{"compound": "Ir8Pt", "space_group": "I4/mmm", "method": "HSE12s", "computed Eg [eV]": 0.00}
{"compound": "NbAu4", "space_group": "I4/m", "method": "SevenNet-l3i5 (machine-learned potential)", "C44 [GPa]": 13.69, "Poisson's ratio νH in the Hill approximation": 0.451, "polycrystalline longitudinal sound velocity [km s⁻¹]": 3.224, "speed of sound (shear waves, polycrystal) [km s⁻¹]": 0.967, "ΘD (elastic) [K]": 125.3}